We ran PBEsol on the (100) surface of UOS (P4/nmm) (7.5 Å film) and found that its surface energy is 1.0 J/m².
We ran r2SCAN on neutral Al<sub>Nb</sub> in Al<sub>9</sub>NbTi<sub>2</sub> (I4/mmm) (supercell size: 48 atoms) and found that its mean outward shift of the defect site's first shell of neighbours is 0.026 Å and its largest shift of a host atom is 0.040 Å.
We ran HSEsol on LaScPt2Zn (I-4m2) and found that its density of states within about 0.2 eV of the Fermi level is 0.551 states/eV per atom.
We ran HSE12 on neutral O<sub>i</sub> in UPS (P4/nmm) (supercell size: 24 atoms) and found that its net spin moment of the cell is 18.41 μB and its largest spin moment on one atom is 2.388 μB.
When Pt<sub>5</sub>Rh (Cmmm) is calculated with PET-MAD-S 1.6 (machine-learned potential), the bulk modulus is 219 GPa.
When CrSrF<sub>6</sub>(11-20) surface (R-3m) (slab thickness = 3.6 Å) is calculated with r2SCAN, the ionization potential is 7.9 eV.
We ran PBEsol on Co<sub>4</sub>Ir<sub>3</sub> (R3m) and found that its lattice constant a is 2.623 Å, its lattice constant c is 43.23 Å, its density is 15.71 g/cm³, its mean distance to the nearest neighbour is 2.508 Å and its shortest distance between two atoms is 2.436 Å.
We ran N12-SX on the (100) surface of In2GeTe6 (C2/c) (12.4 Å film) and found that its calculated smallest direct gap is 0.603 eV.
We ran HSE06 on InAgMg<sub>2</sub>Se<sub>4</sub>(010) surface (Cm) (slab thickness = 4.3 Å) and found that its mean distance to the nearest neighbour is 2.502 Å, its distance between the film's outermost nuclei is 3.084 Å and its shortest distance between two atoms is 2.458 Å.
We ran HSE06+D3(BJ) on a sheet of MoVS4 (Cm) (1 layer) and found that its work function is 6.1 eV.
We ran optB88-vdW on neutral Ga<sub>i</sub> in Ga<sub>7</sub>PdY<sub>2</sub> (P4mm) (supercell size: 30 atoms) and found that its density of states within about 0.4 eV of the Fermi level is 0.359 states/eV per atom.
We ran LDA on Ag<sub>2</sub>CaGeSi(100) surface (I4mm) (slab thickness = 8.5 Å) (remark: doubtful) and found that its density of states within about 0.2 eV of the Fermi level is 0.406 states/eV per atom.
We ran LDA on Pt<sub>Al</sub> (6-fold site) in δ-Ni<sub>2</sub>Al<sub>3</sub> (site fraction 1/18) and found that its density of states within about 0.4 eV of the Fermi level is 0.380 states/eV per atom.
When Au<sub>Pd</sub> in InPd<sub>2</sub>Pt (P4/mmm) (Au doping level: 12.5%) is calculated with AM05, the density of states within about 0.4 eV of the Fermi level is 0.687 states/eV per atom.
When neutral V<sub>Al</sub> (site 1 of 3) in Al<sub>3</sub>Ni<sub>3</sub>PtCo (Pm) (24-atom cell, μ<sub>i</sub> = μ<sub>i</sub>(pure element)) is calculated with SevenNet-0 (machine-learned potential), the formation energy is 2.8 eV.
When Al<sub>3</sub>Ga<sub>2</sub>N<sub>5</sub> (C2/m) is calculated with r²SCAN+D3(BJ)-ATM, the volume is 9 Å³ per atom.